Simulation summary

Compound	Case	Theory	Result
prereaction complex for the ligand exchange MoCl4(g) + Si2H6(g) → MoHCl3(g) + SiH3SiH2Cl(g)	triplet electronic state	ωB97X-D3(BJ)	length of the Mo–Cl bond that is cleaved in the reaction 2.25 Å; molybdenum-chlorine bond order from Mayer analysis for the bond that the reaction breaks 1.06; length of the Si–H bond that is cleaved in the reaction 1.51 Å; silicon-hydrogen bond order from Mayer analysis for the bond that the reaction breaks 0.68; Mo–H separation for the bond created by the reaction 1.99 Å; Mo–H Mayer BO (bond made in the reaction) 0.24
vapor-phase ligand metathesis of MoI4 with Al(CH3)2Cl giving MoClI3 and Al(CH3)2I	-	ωB97X-D3(BJ)	length of the newly formed Mo–Cl bond in the first product 2.22 Å; Mayer bond order of the new Mo-Cl bond in the first product 1.13; q_Hirshfeld(Mo) in product 1 0.41 e; r_Al–I (new bond in product 2) 2.47 Å; BO_Mayer(Al–I) of the new bond in product 2 1.13; Hirshfeld charge of the aluminum atom in the second product 0.53 e
protolytic cleavage of a ligand from MoCl4 by CH3CH(CH3)OH yielding Mo(CH3CH(CH3)O)Cl3 and HCl in the gas phase	-	ωB97X-D3(BJ)	internuclear separation of the reacting Mo–Cl bond in the first reactant 2.22 Å; Mayer bond order in reactant 1 of the Mo–Cl bond involved in the reaction 1.12; q(Mo) (Hirshfeld, reactant 1) 0.61 e; length of the hydrogen–oxygen bond that reacts in the second reactant 0.96 Å; MBO of the reacting H–O bond in reactant 2 0.98
gas-phase reaction between MoOCl3 and SiCl2 yielding the insertion product MoO(SiCl3)Cl2	-	ωB97X-D3(BJ)	internuclear separation of the reacting Mo–Cl bond in the first reactant 2.24 Å; Mayer bond order in reactant 1 of the Mo–Cl bond involved in the reaction 1.09; q(Mo) (Hirshfeld, reactant 1) 0.76 e
gas-phase reaction between MoOCl4 and SiF2 yielding the insertion product MoO(SiClF2)Cl3	-	ωB97X-D3(BJ)	internuclear separation of the reacting Mo–Cl bond in the first reactant 2.27 Å; Mayer bond order in reactant 1 of the Mo–Cl bond involved in the reaction 1.09; q(Mo) (Hirshfeld, reactant 1) 0.82 e
the gas-phase ligand exchange MoOCl4 + Si2H6 → MoH(O)Cl3 + SiH3SiH2Cl	-	ωB97X-D3(BJ)	internuclear separation of the reacting Mo–Cl bond in the first reactant 2.27 Å; Mayer bond order in reactant 1 of the Mo–Cl bond involved in the reaction 1.09; q(Mo) (Hirshfeld, reactant 1) 0.82 e; length of the silicon–hydrogen bond that reacts in the second reactant 1.49 Å; MBO of the reacting Si–H bond in reactant 2 0.95; partial atomic charge (Hirshfeld) on the reacting silicon of the second reactant 0.2 e
gaseous MoCl3(NCMe)2⁺	triplet, cation of: bis(acetonitrile)trichloromolybdenum	ωB97X-D3(BJ)	distance from the molybdenum centre to a ligand chlorine atom 2.217 Å; distance from the molybdenum centre to a ligand nitrogen atom 2.124 Å; θ_Cl-Mo-Cl 120 deg; θ(Cl–Mo–N) 90 deg; θ_N-Mo-N 180 deg
gas-phase reaction MoOCl4 + cyclo[OSiH2OSiH2] → MoO(OSiH2OSiH2Cl)Cl3	second reactant: a molecular model of a siloxane ring of two Si; surface modeled: silica	ωB97X-D3(BJ)	internuclear separation of the reacting Mo–Cl bond in the first reactant 2.27 Å; Mayer bond order in reactant 1 of the Mo–Cl bond involved in the reaction 1.09; q(Mo) (Hirshfeld, reactant 1) 0.82 e; length of the silicon–oxygen bond that reacts in the second reactant 1.68 Å; MBO of the reacting Si–O bond in reactant 2 1.06; partial atomic charge (Hirshfeld) on the reacting silicon of the second reactant 0.5 e
[MoOCl4···Si(OCH3)(OSiH3)3]‡ transition state on the gas-phase pathway to MoO(CH3O)Cl3 + SiCl(OSiH3)3	singlet path; second reactant: a molecular model of a methoxy group; surface modeled: silica	ωB97X-D3(BJ)	breaking Mo–Cl bond length 2.63 Å; Mayer bond order (MBO) of the Mo–Cl bond being broken 0.51; breaking Si–O bond length 1.91 Å; Mayer bond order (MBO) of the Si–O bond being broken 0.52; Mo···O separation in the nascent bond 1.99 Å; Mayer bond order of the forming Mo-O bond 0.57
formation of MoO2Cl and SiCl4 from MoO2Cl2 and SiCl3 via gas-phase abstraction	-	ωB97X-D3(BJ)	internuclear separation of the reacting Mo–Cl bond in the first reactant 2.24 Å; Mayer bond order in reactant 1 of the Mo–Cl bond involved in the reaction 1.00; q(Mo) (Hirshfeld, reactant 1) 0.89 e
gaseous MoCl(NMe2)⁺	quartet, cation of: chloro(dimethylamido)molybdenum	ωB97X-D3(BJ)	d(Mo–Cl) 2.211 Å; d(Mo–N) 1.823 Å; θ(Cl–Mo–N) 127 deg
the transition state of the gas-phase abstraction MoCl5 + H → MoCl4 + HCl	triplet path	ωB97X-D3(BJ)	breaking Mo–Cl bond length 2.29 Å; Mayer bond order (MBO) of the Mo–Cl bond being broken 1.08; H···Cl separation in the nascent bond 2.38 Å; Mayer bond order of the forming H-Cl bond 0.05
the gas-phase protolysis MoO2Cl2 + (CH3)3CNH2 → MoO2((CH3)3CNH)Cl + HCl	-	ωB97X-D3(BJ)	internuclear separation of the reacting Mo–Cl bond in the first reactant 2.24 Å; Mayer bond order in reactant 1 of the Mo–Cl bond involved in the reaction 1.00; q(Mo) (Hirshfeld, reactant 1) 0.89 e; length of the hydrogen–nitrogen bond that reacts in the second reactant 1.02 Å; MBO of the reacting H–N bond in reactant 2 0.99
[MoO2Cl2···C6H5OH]‡ transition state on the gas-phase pathway to MoO2(OC6H5)Cl + HCl	singlet path; second reactant: a molecular model of a phenolic hydroxyl; surface modeled: an oxidised carbon mask, or a resist	ωB97X-D3(BJ)	breaking Mo–Cl bond length 2.72 Å; Mayer bond order (MBO) of the Mo–Cl bond being broken 0.46; breaking H–O bond length 1.29 Å; Mayer bond order (MBO) of the H–O bond being broken 0.31; Mo···O separation in the nascent bond 2.00 Å; Mayer bond order of the forming Mo-O bond 0.57
product-side complex on the gas-phase pathway from MoCl5 + SiH(NH2)3 to MoHCl4 + SiCl(NH2)3	doublet; second reactant: a molecular model of a hydride on nitride; surface modeled: silicon nitride	ωB97X-D3(BJ)	length of the Mo–Cl bond that is cleaved in the reaction 4.13 Å; molybdenum-chlorine bond order from Mayer analysis for the bond that the reaction breaks 0.00; length of the Si–H bond that is cleaved in the reaction 2.70 Å; silicon-hydrogen bond order from Mayer analysis for the bond that the reaction breaks 0.00; Mo–H separation for the bond created by the reaction 1.64 Å; Mo–H Mayer BO (bond made in the reaction) 0.90
the reactant complex of the gas-phase silylation MoCl4 + SiH4 → Mo(SiH3)Cl3 + HCl	triplet	ωB97X-D3(BJ)	length of the Mo–Cl bond that is cleaved in the reaction 2.23 Å; molybdenum-chlorine bond order from Mayer analysis for the bond that the reaction breaks 1.10; length of the H–Si bond that is cleaved in the reaction 1.51 Å; hydrogen-silicon bond order from Mayer analysis for the bond that the reaction breaks 0.69; Mo–Si separation for the bond created by the reaction 3.17 Å; Mo–Si Mayer BO (bond made in the reaction) 0.19
vapor-phase ligand metathesis of MoO2Cl2 with BH3 giving MoH(O)2Cl and BH2Cl	-	ωB97X-D3(BJ)	internuclear separation of the reacting Mo–Cl bond in the first reactant 2.24 Å; Mayer bond order in reactant 1 of the Mo–Cl bond involved in the reaction 1.00; q(Mo) (Hirshfeld, reactant 1) 0.89 e; length of the boron–hydrogen bond that reacts in the second reactant 1.20 Å; MBO of the reacting B–H bond in reactant 2 0.98; Hirshfeld partial charge on the B atom of the second reactant 0.18 e
formation of MoOCl2 and SiH3Cl from MoOCl3 and SiH3 via gas-phase abstraction	-	ωB97X-D3(BJ)	internuclear separation of the reacting Mo–Cl bond in the first reactant 2.24 Å; Mayer bond order in reactant 1 of the Mo–Cl bond involved in the reaction 1.09; q(Mo) (Hirshfeld, reactant 1) 0.76 e
prereaction complex for the ligand exchange MoOCl3(g) + AlH(CH3)2(g) → MoH(O)Cl2(g) + Al(CH3)2Cl(g)	in the doublet electronic state	ωB97X-D3(BJ)	length of the Mo–Cl bond that is cleaved in the reaction 2.25 Å; molybdenum-chlorine bond order from Mayer analysis for the bond that the reaction breaks 1.11; length of the Al–H bond that is cleaved in the reaction 1.78 Å; aluminum-hydrogen bond order from Mayer analysis for the bond that the reaction breaks 0.38; Mo–H separation for the bond created by the reaction 1.84 Å; Mo–H Mayer BO (bond made in the reaction) 0.54
vapor-phase ligand metathesis of MoF5 with AlCl3 giving MoClF4 and AlCl2F	-	ωB97X-D3(BJ)	length of the newly formed Mo–Cl bond in the first product 2.21 Å; Mayer bond order of the new Mo-Cl bond in the first product 1.17; q_Hirshfeld(Mo) in product 1 0.98 e; r_Al–F (new bond in product 2) 1.64 Å; BO_Mayer(Al–F) of the new bond in product 2 1.15; Hirshfeld charge of the aluminum atom in the second product 0.64 e
the transition state of the gas-phase reaction MoOCl4 + HOSiH2OSiH2OH → MoO(OSiH2OSiH2OH)Cl3 + HCl	singlet path; second reactant: a molecular model of a pair of neighbouring silanols; surface modeled: silica	ωB97X-D3(BJ)	breaking Mo–Cl bond length 2.79 Å; Mayer bond order (MBO) of the Mo–Cl bond being broken 0.48; breaking H–O bond length 1.24 Å; Mayer bond order (MBO) of the H–O bond being broken 0.36; Mo···O separation in the nascent bond 2.01 Å; Mayer bond order of the forming Mo-O bond 0.62
gaseous MoOCl2	-	PBE0-D3(BJ)	r(Mo–Cl) between the central atom and the ligand 2.269 Å; r(Mo–O) between the central atom and the ligand 1.641 Å; intrinsic atomic orbital (IAO) charge on the central Mo 1.24 e; Bader partial charge on the central molybdenum atom 1.89 e
the reactant complex of the gas-phase insertion MoCl5 + SiCl2 → Mo(SiCl3)Cl4	doublet	ωB97X-D3(BJ)	length of the Mo–Cl bond that is cleaved in the reaction 2.51 Å; molybdenum-chlorine bond order from Mayer analysis for the bond that the reaction breaks 0.61; Mo–Si separation for the bond created by the reaction 3.47 Å; Mo–Si Mayer BO (bond made in the reaction) 0.04; Si–Cl separation for the bond created by the reaction 2.33 Å; Si–Cl Mayer BO (bond made in the reaction) 0.65
gas-phase reaction between MoCl5 and SiF2 yielding the insertion product Mo(SiClF2)Cl4	-	ωB97X-D3(BJ)	r(Mo···Cl) in the product (cleaved bond) 3.03 Å; Mayer bond order of the broken Mo-Cl bond in the product 0.21; product Mo-Si bond length (bond formed by the reaction) 2.48 Å; MBO of the newly formed Mo–Si bond in the product 0.91; product Si-Cl bond length (bond formed by the reaction) 2.04 Å; MBO of the newly formed Si–Cl bond in the product 1.14
gaseous MoCl(NH2)	name: amidochloromolybdenum	ωB97X-D3(BJ)	d(Mo–Cl) 2.303 Å; d(Mo–N) 1.937 Å; θ(Cl–Mo–N) 139 deg
MoCl5 + CH3OH → Mo(CH3O)Cl4 + HCl protolysis transition state in the gas phase	on the doublet surface	ωB97X-D3(BJ)	breaking Mo–Cl bond length 2.63 Å; Mayer bond order (MBO) of the Mo–Cl bond being broken 0.56; breaking H–O bond length 1.33 Å; Mayer bond order (MBO) of the H–O bond being broken 0.28; Mo···O separation in the nascent bond 1.96 Å; Mayer bond order of the forming Mo-O bond 0.74
formation of MoCl3 and CH3Cl from MoCl4 and CH3 via gas-phase abstraction	-	ωB97X-D3(BJ)	internuclear separation of the reacting Mo–Cl bond in the first reactant 2.22 Å; Mayer bond order in reactant 1 of the Mo–Cl bond involved in the reaction 1.12; q(Mo) (Hirshfeld, reactant 1) 0.61 e
gaseous MoCl3(PMe3)2⁺	triplet, cation of: trichlorobis(trimethylphosphine)molybdenum	ωB97X-D3(BJ)	distance from the molybdenum centre to a ligand chlorine atom 2.232 Å; distance from the molybdenum centre to a ligand phosphorus atom 2.526 Å; θ_Cl-Mo-Cl 120 deg; θ(Cl–Mo–P) 90 deg; θ_P-Mo-P 180 deg
the transition state of the gas-phase abstraction MoCl5 + CH3 → MoCl4 + CH3Cl	triplet path	ωB97X-D3(BJ)	breaking Mo–Cl bond length 2.39 Å; Mayer bond order (MBO) of the Mo–Cl bond being broken 0.85; C···Cl separation in the nascent bond 2.49 Å; Mayer bond order of the forming C-Cl bond 0.24